[r2SCAN] Nb3YO6 in P6322, hexagonal: mean atomic volume = 13.0 Å^3/atom
[r2SCAN] Bi2Sn6Cu7 in P-3m1, trigonal: mean atomic volume = 20.1 Å^3/atom
[r²SCAN+rVV10] NbVO2F6 in Amm2: mean atomic volume = 12.3 Å^3/atom
[r2SCAN] Ta9O21(AsO4) in I-4: mean atomic volume = 13.5 Å^3/atom